First-principles data

Calculations on a sodium substitutional on potassium (NaK) in potassium hexafluorobromate(V) (space group R-3m, no. 166) (1 out of 8) with hybrid DFT (HSE06) yield a substitutional energy of 0.8 eV.

With SevenNet-0 (machine-learned potential), we obtain for the (100) surface of Ca2AgIn (space group Pmma) (10.5 Å film) a specific surface energy of 0.4 J m⁻².

With HISS, we obtain for the (10-10) surface plane of AsHf2NiP (space group P63/mmc, no. 194) (9.8 Å thin film) a work function of 3.9 eV.

Calculations on RbKH2I4 (space group I422) with r²SCAN-L yield a me* of 0.80 m_0.

Calculations on Br substituting for Te in CoTe (space group P4/nmm) (1 in 16) with MS1 yield a D(E) averaged from about 0.4 eV below to about 0.4 eV above EF of 0.747 states/eV per atom.

With r²SCAN+D3(BJ)-ATM, we obtain for a two-dimensional structure of Br6Li2Ru (space group P-31m, no. 162) (1 monolayer) a magnetic moment of 0.2 μB/atom.

Calculations on a cobalt substitutional on titanium (CoTi) in titanium trisulphide (space group P21/m, no. 11) (Co doping level: 12.5%) with hybrid DFT (HSE06) (remark: doubtful: the run may have ended in a false, metastable or unconverged electronic or spin state) yield a calculated widest gap in the density of states around EF of 1.007 eV, a calculated energy separation between the highest filled and lowest empty states of 0.000 eV and a largest on-site spin moment of 0.123 μB. Measurements on undoped TiS3 (P21/m) find a band gap of 1.3 eV.

Calculations on the (101) surface plane of Sb2Ti5Zn (space group I4/mcm, no. 140) (4.6 Å thin film) with DFT-LDA (remark: doubtful: it includes the strain energy of another functional's geometry) yield a specific surface energy of 1.8 J m⁻².

With PET-MAD-S 1.6 (machine-learned potential), we obtain for a neutral palladium antisite on the phosphorus site (PdP) (4-fold site) in Ca2P3Pd2Pt2 (space group I-4m2, no. 119) (36-atom host supercell, chemical potentials taken from the elemental phases) a defect formation energy of 2.7 eV.

Calculations on a chlorine substitutional on selenium (ClSe) (site 2 of 3) in a sheet of ordered MoS0.5Se1.5 (1 out of 18) with hybrid DFT (HSE06) (remark: doubtful: the k-mesh, or the interpolation on it, may be too coarse) yield a work function of 4.3 eV.

Calculations on the (010) surface plane of MoTa2W4 (space group Cm, no. 8) (9.0 Å thin film) with DFT (r2SCAN) yield a specific surface energy of 3.3 J m⁻².

Calculations on Hf2TaS3Se3 (space group R3) with HSEsol+SOC yield a D(E) averaged from about 0.2 eV below to about 0.2 eV above EF of 0.329 states/eV per atom.

Calculations on the (110) surface plane of ordered RuGe0.2Si0.8 (space group P4/mmm, no. 123) (4.1 Å thin film) with AM05 (remark: doubtful: it includes the strain energy of another functional's geometry) yield a specific surface energy of 2.2 J m⁻².

With DFT (r2SCAN), we obtain for the (100) surface of La4SnSe3 (space group I4/mmm) (15.4 Å film) a specific surface energy of 0.6 J m⁻².

Calculations on CoCuS2 (space group P21/m, no. 11) with DFT (r2SCAN) (remark: doubtful) yield a β angle of the conventional unit cell of 106.5 degrees.

Calculations on a nickel substitutional on indium (NiIn) (site 2 of 2) in rhombohedral indium(II) selenide (1 out of 14) with PBEsol+SOC yield a largest on-site spin moment of 0.627 μB and a maximum on-site orbital magnetic moment (absolute value) of 0.171 μB.

Calculations on ordered MgTe0.25S0.75 (space group Cm, no. 8) with DFT (PBEsol) yield a static dielectric constant κ of 7.

Calculations on NiP4Pd7Y2 (space group C2, no. 5) (dopant pair: middle) with MACE-MPA-0 (machine-learned potential) yield a defect–defect interaction energy (negative if attractive) of 0.110 eV.

Calculations on In4AlPSb4 (space group Imm2) with DFT (PBEsol) yield a formation energy of -0.1 eV atom⁻¹.

Calculations on the (100) surface of MoCo3 (space group Pmmn) (6.0 Å film) with DFT (PBEsol) yield a D(E) averaged from about 0.2 eV below to about 0.2 eV above EF of 1.011 states/eV per atom, a degree of spin polarisation around EF of -43.23 % and a largest on-site spin moment of 0.970 μB.

With DFT (PBEsol), we obtain for an iron substitutional on titanium (FeTi) (15-fold site) in NSnTi3 (space group Cmcm, no. 63) (1 out of 18) an a-axis length of 3.082 Å, a cell parameter along the b axis of 11.42 Å, a lattice constant c of 8.235 Å, an average nearest-neighbor distance at the 2-coordinate dopant site of 2.018 Å and a change in average atomic volume of -0.795 %.

With r²SCAN+rVV10, we obtain for a neutral nitrogen vacancy (Vac_N) in NTiV (space group P3m1, no. 156) (27-atom host supercell, chemical potentials taken from the elemental phases) a defect formation energy of 4.5 eV.

With HISS, we obtain for Ta3MoZn8 (space group P3m1) a D(E) averaged from about 0.4 eV below to about 0.4 eV above EF of 0.256 states/eV per atom.

Calculations on I substituting for Te in VPt2Se4Te2 (space group C2/m) (1 in 6) with HSEsol yield a total magnetization of the cell of 5.943 μB and a largest on-site spin moment of 1.942 μB.

With r²SCAN+SOC, we obtain for an indium substitutional on antimony (InSb) in Ca2Pd3Sb (space group P63/mmc, no. 194) (1 out of 6) a D(E) averaged from about 0.4 eV below to about 0.4 eV above EF of 0.457 states/eV per atom.

Calculations on the (110) surface plane of CdSe4Sn3 (space group P4/mmm, no. 123) (8.8 Å thin film) with DFT (PBEsol) yield a specific surface energy of 0.3 J m⁻².

Calculations on the (111) surface of Cs2WBr6 (space group Fm-3m) (18.3 Å film) with BEEF-vdW (remark: doubtful: it includes the strain energy of another functional's geometry) yield a specific surface energy of 0.1 J m⁻².

With DFT-LDA, we obtain for Li substituting for Mg (site 3 of 5) in Mg15Sc (space group P-6m2) (1 in 45) a D(E) averaged from about 0.4 eV below to about 0.4 eV above EF of 0.504 states/eV per atom.

With DFT (PBEsol), we obtain for the (010) surface plane of Al2La3Sn2 (space group Immm, no. 71) (4.6 Å thin film) a D(E) averaged from about 0.2 eV below to about 0.2 eV above EF of 1.044 states/eV per atom.

With DFT (r2SCAN), we obtain for a sulfur substitutional on phosphorus (SP) (site 2 of 6) in B2GaP3 (space group Cm, no. 8) (1 out of 12) a substitutional energy of 1.3 eV.

With MACE-MPA-0 (machine-learned potential), we obtain for BRh2 (space group Pnma, no. 62) (remark: doubtful: it relaxed to a cell whose proportions differ from the given one's by over 8%) a mean atomic volume of 12 Å^3/atom.

Calculations on a sheet of Tl2O (space group R-3m) (2 layers) with rev-vdW-DF2 yield an avg. NN distance rNN of 2.551 Å, a vertical distance between the top and bottom atoms of 9.473 Å and a mean layer spacing of 6.430 Å.